Calculated properties

r2SCAN with the coupling to phonons run on Re3W5 in No. 115 finished: linear specific heat coefficient at the r2SCAN level = 33.99 mJ/(mol K²)
rev-vdW-DF2 run on calcium chloride iodide in No. 12 finished: volumetric mass density = 3.29 g/cm³, E_hull (compound itself excluded from the hull) = 16 meV atom⁻¹
r²SCAN run on Mn2NH in No. 122 finished: highest magnetic moment on any atom = 3.17 μB, μ_0M_s = 0.00 T, absolute DOS spin polarization at EF = 0.00 %, ferromagnetic stabilization energy relative to the lowest competing magnetic order = -343.8 meV per magnetic atom
r2SCAN+U, with HSE06's ε∞ run on Gd3CuO6 in P-1 finished: top of the phonon spectrum at Γ with the LO–TO correction applied = 673 cm⁻¹, maximum principal refractive index n_max = 2.34
HSE run on Ag8SF6 in No. 148 finished: minimum vertical separation between the two lowest conduction bands near the CBM (HSE06, up to 5 eV) = 2.71 eV, HSE06 max(⟨me*⟩, ⟨mh*⟩) = 1.63 m_e, directional contrast between electrons and holes in HSE06 = 1.0
r2SCAN+rVV10 run on SmK3I6 in No. 14 (remark: 4f moments left out) finished: magnetization M = 0.00 μ_B/atom
r²SCAN run on AlPtNaO4 in No. 74 finished: average volume per atom = 11.1 Å^3/atom
r2SCAN+rVV10 run on WRuN2 in No. 194 finished: formation energy per atom = 0.14 eV atom⁻¹